Within transition-state theory on HSE06-D3(BJ)//r²SCAN+rVV10, HCOOH adsorbed on non-crystalline Si₃N₄ with 4.3 surface NH₂ and 4.3 surface NH per square nanometer (1.16 nm² cell, gas at 10 Pa) (remark: not checked against measurements; one patch of a glass that a learned potential made; the slab has a lower form) is found to have a log10(θ) at adsorption-desorption equilibrium for the intact molecule, 250 °C, reactions ignored of -3.6.
A boron atom occupying an oxygen lattice site (B_O) in anatase titanium(IV) oxide (I4₁/amd, No. 141) (with the pure elements as reservoirs) was studied in rev-vdW-DF2 with HSE06 band edges (remark: an unsure finite-size correction; not checked against measurements), where its formation energy with the Fermi level at midgap equals -2.99 eV and its favoured charge state with the Fermi energy at the middle of the band gap equals 5 e.